compound	space group	system	method	result
intermetallic ScInAl	P6̄m2	neutral In antisite on the Al site, 36-atom host supercell	TM	DOS within ~0.4 eV of EF 0.438 states/eV per atom
HfNbZn2	P4/mmm	Ti substituting for Hf, 1 in 8	r2SCAN+SOC	DOS within ~0.4 eV of EF 0.577 states/eV per atom
vanadium nitride V₈N	P4₂/mnm	-	DFT-LDA	DOS within ~0.4 eV of EF 1.059 states/eV per atom
calcium yttrium oxide CaYO₄	Cm	P incorporated on the O sublattice (site 2 of 4), P doping level: 6.25%	r²SCAN	DOS within ~0.4 eV of EF 0.486 states/eV per atom
Ni2PtI9	P3	-	r²SCAN	DOS within ~0.4 eV of EF 0.671 states/eV per atom; electron spin polarization in an energy window around EF 1.45 %; maximum local spin moment 1.250 μB
NbW₃S₇Se	P3m1	-	GFN1-xTB (tight binding)	DOS within ~0.4 eV of EF 0.340 states/eV per atom
gadolinium osmium silicide GdOs₂Si₂	I4/mmm	-	LDA+U+SOC	DOS within ~0.4 eV of EF 0.567 states/eV per atom; maximum local spin moment 6.868 μB; magnitude of the largest atomic orbital magnetic moment 0.005 μB
Mg14SiSb	P-6m2	Li substituting for Mg (next to 10 Mg and 2 Sb), 2.38% Li	GGA-PBEsol	DOS within ~0.4 eV of EF 0.385 states/eV per atom
ordered Hf₀.₈₇₅Ti₀.₁₂₅C	P4/mmm	-	GGA-PBEsol	DOS within ~0.4 eV of EF 0.149 states/eV per atom
Ge6Si5C3	Cm	neutral Si vacancy (site 5 of 5), 28-atom cell	GGA-PBEsol	DOS within ~0.4 eV of EF 0.159 states/eV per atom
Sc₅SbTe₄	I4/m	-	HSE	DOS within ~0.4 eV of EF 0.545 states/eV per atom
intermetallic NbMo₆	R3̄	neutral O at an interstitial site, 35-atom host supercell	HSE12	DOS within ~0.4 eV of EF 0.412 states/eV per atom
TiO	P-62m	Ga substituting for Ti (6-fold site), 1 in 18	r²SCAN	DOS within ~0.4 eV of EF 0.158 states/eV per atom
Y₂CS	R3̄m	neutral S interstitial, 28-atom host supercell	GGA-PBEsol	DOS within ~0.4 eV of EF 0.155 states/eV per atom
magnesium rhodium cobalt antimonide Mg₂RhCoSb₂	C2/c	Fe incorporated on the Rh sublattice, 1 of 4 replaced	HSE	DOS within ~0.4 eV of EF 0.219 states/eV per atom; electron spin polarization in an energy window around EF 24.15 %; total magnetization of the cell 9.192 μB; maximum local spin moment 2.888 μB
intermetallic Y₂NbIr₃	P6₃/mmc	Sc incorporated on the Nb sublattice, 1 of 6 replaced	r2SCAN+SOC	DOS within ~0.4 eV of EF 0.611 states/eV per atom